Simulation summary

3C-silicon carbide (F4̄3m), complex formed by B incorporated on the C sublattice and P incorporated on the Si sublattice (B_{C}–P_{Si}), 3C polytype, charge +1, spin 1/2, about Cs symmetry, nucleus: P with 3 C at 1.83 Å and 1 B at 1.86 Å, part of the defect, 1.86 Å from the atom with the most spin
functional: hybrid DFT (HSE06)
remark: probably depends on the cell's size; the isotropic part lacks core polarization
³¹P HFC Axx (principal value of smallest magnitude): -43.4 MHz
³¹P principal hyperfine coupling constant (intermediate in magnitude): -45.3 MHz
³¹P A-tensor principal component of greatest magnitude: -48.5 MHz